Calculated properties

one-shot HSE06 on r2SCAN+rVV10 orbitals and geometries gives a free-standing (101) film of 4 cation layers cut from anatase (I41/amd) TiO2 (at +2% biaxial strain, bare) (remark: not checked against measurements; these methods wrongly put other TiO2 phases below rutile) an energy relative to the bulk rutile (P42/mnm) phase without strain of 134.1 meV per cation and an energy of the equally strained crystal that it was cut from relative to the bulk rutile (P42/mnm) phase without strain of -63.1 meV per cation.